- CsRbNa2Cl4 (P2/m): r²SCAN+rVV10 E_above_hull 62 meV per atom, cohesive energy Ec 3.31 eV atom⁻¹, mass density 2.91 g cm⁻³
- Sc2Au3Zn (P-3m1, No. 164): r²SCAN density of states at the Fermi level 0.48 per eV per atom
- YZr4S8 (R-3m, No. 166): r²SCAN reflectance at 450 nm 39 %, reflectance at 550 nm 26 %, reflectance at 633 nm 16 %, reflectance at 650 nm 15 %
- Na5LuMo4O16 (I4_1/a, No. 88): r²SCAN elastic constant C16 -7.6 GPa
- Y3Cu2Ge4 (C2/m): r²SCAN Re(ε) at 633 nm 2.8, imaginary dielectric function ε2(633 nm) 19
- Na2LiPSe4 (I-4, No. 82): HSE06 computed electronic band gap 2.30 eV
- C12H11Cl2MnN5O (Cc): r²SCAN+rVV10 n-type DOS effective mass 2.3 m_e, conduction band effective density of states Nc at 300 K 9e+19 cm^-3, spacing of the two lowest conduction bands in the spin channel of the CBM 0.00 eV, energy of the opposite-spin conduction band minimum above the CBM 0.15 eV, effective hole mass 19 m_e, density-of-states mass md* for holes 11 m_e
- CuCoIrS4 (Imma, No. 74): r²SCAN 3d-projected local density of states at the Fermi level per eV per copper atom 0.59, 3d-projected local density of states at the Fermi level per eV per cobalt atom 0.48, 5d-projected local density of states at the Fermi level per eV per iridium atom 0.85, 3p-projected local density of states at the Fermi level per eV per sulfur atom 0.60
- CaRh2In2 (P4/mbm): r²SCAN Re(ε) at 633 nm -1.0, imaginary dielectric function ε2(633 nm) 14
- Ba3Ni7B2 (R-3m, No. 166): r²SCAN resistivity–mean free path product along the worst axis 35.5 ×10⁻¹⁶ Ω m²
- LaPt2Si (Cmcm, No. 63): r²SCAN ε″ (interband, 3 eV) 10, ε″ (interband, 5 eV) 8.3
- TiNbPd2 (Pmmm, No. 47): r²SCAN Ti 3d orbital occupancy per atom 2.8, mean energy of the filled titanium 3d states measured from the Fermi level -1.73 eV, Nb 4d orbital occupancy per atom 4.3, mean energy of the filled niobium 4d states measured from the Fermi level -2.22 eV, Pd 4d orbital occupancy per atom 9.2, mean energy of the filled palladium 4d states measured from the Fermi level -3.77 eV
- MgRhAuZn (F-43m, No. 216): r²SCAN free-carrier plasma energy without interband screening 6.43 eV, lowest plasmon energy ħω_pl 15.07 eV, −ε′/ε″ (633 nm) 0.55, solar absorptivity of the opaque material 36 %, luminous transmittance T_lum for a 10 nm thin film 41 %, average interband contribution to Im(ε) in the 800–2500 nm range 16
- CaLa2Cu4Si4 (Immm, No. 71): r²SCAN ε″ (interband, 0.5 eV) 41, ε″ (interband, 0.75 eV) 41, ε″ (interband, 1 eV) 28, ε″ (interband, 1.25 eV) 21, ε″ (interband, 1.5 eV) 20, ε″ (interband, 2 eV) 12
- CaPuBr6 (R-3, No. 148): r²SCAN+U unsigned quadrupole coupling constant (QCC) of Br 110 MHz, highest Br NQR frequency 56.2 MHz
- Fe2Al5 (P6_3/mmc, No. 194): r²SCAN bulk elastic modulus 119 GPa